Calculated properties

When Sr4MoWO8 (Cmmm) is calculated with DFT-PBEsol (remark: doubtful: the cell and its end members may not have kept one structure), the energy of mixing ΔE_mix (reference states: Sr₂MoO₄ and Sr₂WO₄, both in space group I4/mmm) is -7.261 meV atom⁻¹.